First-principles data

Compound & Symmetry & Case & Functional & Remark & Result \\
\hline
15R-zinc monosulfide & - & Nb(Zn) (site 4 of 5), 20% Nb doping & PBEsol+DMFT & - & largest long-lived d-shell local moment in the paramagnetic state 0.868 μB; largest unscreened (instantaneous) d-shell local moment 1.964 μB \\
CaMnIn5 & #123 & - & PBEsol+DMFT & - & largest long-lived d-shell local moment in the paramagnetic state 3.241 μB; largest unscreened (instantaneous) d-shell local moment 3.436 μB \\
MgMn2Te4 & I41/amd & neutral Mg vacancy, 28-atom cell & PBEsol+DMFT & - & largest long-lived d-shell local moment in the paramagnetic state 3.932 μB; largest unscreened (instantaneous) d-shell local moment 4.039 μB \\
TaMoFe4 & #216 & - & PBEsol+DMFT & - & largest long-lived d-shell local moment in the paramagnetic state 0.624 μB; largest unscreened (instantaneous) d-shell local moment 1.896 μB \\
CoSb2O6 (cobalt(II) antimonate) & #162 & (10-11) surface plane, film 9.4 angstroms in thickness & PBEsol+DMFT & not the ground state & largest long-lived d-shell local moment in the paramagnetic state 2.899 μB; largest unscreened (instantaneous) d-shell local moment 2.920 μB \\
Mn3GaN & R-3m & C substituting for N, 1 in 7 & PBEsol+DMFT & - & largest long-lived d-shell local moment in the paramagnetic state 1.293 μB; largest unscreened (instantaneous) d-shell local moment 2.324 μB \\
FeCr2S4 (iron thiochromite) & #12 & (010) surface plane, film 6.2 angstroms in thickness & PBEsol+DMFT & - & largest long-lived d-shell local moment in the paramagnetic state 1.627 μB; largest unscreened (instantaneous) d-shell local moment 2.505 μB; quasiparticle mass enhancement 1/Z 2.520 \\
Heusler TiCo2Al & #225 & - & PBEsol+DMFT & - & largest long-lived d-shell local moment in the paramagnetic state 0.336 μB; largest unscreened (instantaneous) d-shell local moment 1.582 μB \\
AlB2-type TiB2 & P6/mmm & La substituting for Ti, 1 in 8 & PBEsol+DMFT & - & largest long-lived d-shell local moment in the paramagnetic state 0.045 μB; largest unscreened (instantaneous) d-shell local moment 1.549 μB \\
Cs2VF4 & I4/mmm & Cl substituting for F (next to 1 V), 1 in 20 & PBEsol+DMFT & not the ground state & largest long-lived d-shell local moment in the paramagnetic state 2.965 μB; largest unscreened (instantaneous) d-shell local moment 3.002 μB \\
L12 Ni3Fe & Pm-3m & Hf substituting for Fe, 1 in 8 & PBEsol+DMFT & - & largest long-lived d-shell local moment in the paramagnetic state 2.620 μB; largest unscreened (instantaneous) d-shell local moment 2.812 μB \\
RuCo2AlC & #123 & Va(C) (q = 0), simulation box of 30 atoms & PBEsol+DMFT & - & largest long-lived d-shell local moment in the paramagnetic state 0.419 μB; largest unscreened (instantaneous) d-shell local moment 1.506 μB \\
TaMoN & #129 & Fe(Mo), substitution level 1/8 & PBEsol+DMFT & - & largest long-lived d-shell local moment in the paramagnetic state 0.631 μB; largest unscreened (instantaneous) d-shell local moment 1.815 μB \\
LaNiO3 & #167 & H(O), substitution level 1/24 & PBEsol+DMFT & doubtful: the cells may differ in a second way, such as a distortion that only some of them made, so their differences needn't come from the stated change & largest long-lived d-shell local moment in the paramagnetic state 1.203 μB; largest unscreened (instantaneous) d-shell local moment 1.562 μB \\
K2RuBr6 & #225 & - & PBEsol+DMFT & - & largest long-lived d-shell local moment in the paramagnetic state 1.760 μB; largest unscreened (instantaneous) d-shell local moment 2.151 μB \\
RuAgCuO4 & #74 & Co(Ru), substitution level 1/4 & PBEsol+DMFT & - & largest long-lived d-shell local moment in the paramagnetic state 2.014 μB; largest unscreened (instantaneous) d-shell local moment 2.449 μB \\
MnFe5Ni6 & #123 & - & PBEsol+DMFT & - & largest long-lived d-shell local moment in the paramagnetic state 2.384 μB; largest unscreened (instantaneous) d-shell local moment 2.904 μB \\
A15 Ti3Au & - & - & PBEsol+DMFT & - & largest long-lived d-shell local moment in the paramagnetic state 0.194 μB; largest unscreened (instantaneous) d-shell local moment 1.666 μB \\
IrCo4Pt & #164 & - & PBEsol+DMFT & - & largest long-lived d-shell local moment in the paramagnetic state 1.001 μB; largest unscreened (instantaneous) d-shell local moment 1.690 μB; quasiparticle mass enhancement 1/Z 2.248 \\
Rh3Ni & #139 & - & PBEsol+DMFT & - & largest long-lived d-shell local moment in the paramagnetic state 0.281 μB; largest unscreened (instantaneous) d-shell local moment 1.304 μB \\
Mn2Co3Ga & #164 & - & PBEsol+DMFT & - & largest long-lived d-shell local moment in the paramagnetic state 3.233 μB; largest unscreened (instantaneous) d-shell local moment 3.455 μB \\
SrCaMo2O8 & #119 & Va(O) (q = 0) (site 2 of 2), simulation box of 36 atoms & PBEsol+DMFT & - & largest long-lived d-shell local moment in the paramagnetic state 0.217 μB; largest unscreened (instantaneous) d-shell local moment 1.466 μB \\
HgTe (mercury(II) telluride) & #216 & Ni(Hg), substitution level 1/16 & PBEsol+DMFT & - & largest long-lived d-shell local moment in the paramagnetic state 0.671 μB; largest unscreened (instantaneous) d-shell local moment 1.035 μB \\
Rb2CrF5 & #123 & Va(Cr) (q = 0), simulation box of 32 atoms & PBEsol+DMFT & - & largest long-lived d-shell local moment in the paramagnetic state 2.882 μB; largest unscreened (instantaneous) d-shell local moment 3.022 μB \\